Calculated properties

Calculations on trigonal NaLi2RhH6 [P-3m1, No. 164] with HSE06 yield a calculated least direct gap of 4.70 eV and a calculated band gap with spin-orbit coupling of 3.85 eV.
Calculations on monoclinic Tl2BiPuSe4 [P2/m, No. 10] with HSE06 yield a calculated least direct gap of 1.21 eV.
Calculations on orthorhombic Li2TlCrF8 [Cmmm, No. 65] with HSE06 yield a calculated least direct gap of 3.66 eV and a calculated band gap with spin-orbit coupling of 3.47 eV.
Calculations on monoclinic Ba2Lu(BO3)2Cl [P21/m, No. 11] with HSE06 yield a calculated least direct gap of 5.94 eV and a calculated band gap with spin-orbit coupling of 5.82 eV.
Calculations on orthorhombic K2NaLiSe2 [Ibam, No. 72] with HSE06 yield a calculated least direct gap of 3.32 eV, a calculated band gap with spin-orbit coupling of 3.19 eV and a calculated least direct gap with spin-orbit coupling of 3.19 eV.
With HSE06, we obtain for Li2PaUO6 [R-3] a calculated least direct gap of 3.83 eV.
With HSE06, we obtain for monoclinic Bi3PS3 [P21/m, No. 11] a calculated least direct gap of 0.84 eV, a calculated band gap with spin-orbit coupling of 0.09 eV and a calculated least direct gap with spin-orbit coupling of 0.09 eV.
Calculations on C24H16F4I2N2 [P-1] with r2SCAN+rVV10 yield a calculated least direct gap of 3.58 eV and a calculated band gap with spin-orbit coupling of 3.51 eV.
Calculations on Li2PbThS4 [P2/m] with r²SCAN yield a calculated least direct gap of 2.12 eV and a calculated band gap with spin-orbit coupling of 1.83 eV.
Calculations on pyrite-type OsS2 with GW (G0W0@HSE06) yield a calculated least direct gap of 1.11 eV, a quasiparticle weight at valence top of 0.78, a quasiparticle weight at conduction bottom of 0.81, a calculated band gap with spin-orbit coupling of 0.65 eV and a calculated least direct gap with spin-orbit coupling of 0.89 eV. As measured, it has an optical gap of 2.0 eV (300 K, direct).
Calculations on monoclinic La2MgRhO6 [P21/c, No. 14] with HSE06 yield a calculated least direct gap of 1.56 eV.
With HSE06, we obtain for tetragonal BaPr2ZnO5 [I4/mcm, No. 140] (remark: 4f levels left out) a calculated least direct gap of 4.71 eV.
Calculations on orthorhombic NaVOF4·H2O [Pna21, No. 33] with HSE06 yield a calculated least direct gap of 5.16 eV and a calculated band gap with spin-orbit coupling of 5.16 eV.
Calculations on hexagonal Mg3ReH7 [P63/mmc, No. 194] with HSE06 yield a calculated least direct gap of 3.71 eV, a calculated band gap with spin-orbit coupling of 3.53 eV and a calculated least direct gap with spin-orbit coupling of 3.58 eV.
Calculations on LaH3 [Fm-3m] with GW (G0W0@HSE06) yield a calculated least direct gap of 1.01 eV, a quasiparticle weight at valence top of 0.78, a quasiparticle weight at conduction bottom of 0.80, a calculated band gap with spin-orbit coupling of 0.76 eV and a calculated least direct gap with spin-orbit coupling of 0.97 eV. Measurements on LaH3 (Fm-3m) find an optical gap of 1.87 eV.
Calculations on BaNiS2 [P4/nmm] with HSE06 yield a calculated least direct gap of 0.80 eV.
Calculations on monoclinic Li3Sc2PuS6 [C2/m, No. 12] with HSE06 yield a calculated least direct gap of 2.28 eV.
With r²SCAN, we obtain for CaHgSiO4·H2O [Cc] a calculated least direct gap of 2.87 eV and a calculated band gap with spin-orbit coupling of 2.69 eV.
Calculations on trigonal YNiNpO6 [P-31c, No. 163] with HSE06 yield a calculated least direct gap of 2.54 eV and a calculated band gap with spin-orbit coupling of 2.32 eV.
With HSE06, we obtain for monoclinic (NH4)3Zr2(SO4)F9·2H2O [C2/m, No. 12] a calculated least direct gap of 6.35 eV and a calculated band gap with spin-orbit coupling of 6.33 eV.
With HSE06, we obtain for trigonal Cs3YTa2O8 [P-3m1, No. 164] a calculated least direct gap of 6.15 eV, a calculated band gap with spin-orbit coupling of 6.03 eV and a calculated least direct gap with spin-orbit coupling of 6.12 eV.
With HSE06, we obtain for monoclinic Sr2ScMoO6 [P21/c, No. 14] a calculated least direct gap of 1.21 eV.
With HSE06, we obtain for K3TaPo3Se [R3m] a calculated least direct gap of 1.61 eV, a calculated band gap with spin-orbit coupling of 1.19 eV and a calculated least direct gap with spin-orbit coupling of 1.19 eV.
With HSE06, we obtain for triclinic C2H8Cl2N4O2Zn [P-1, No. 2] a calculated least direct gap of 6.55 eV and a calculated band gap with spin-orbit coupling of 6.45 eV.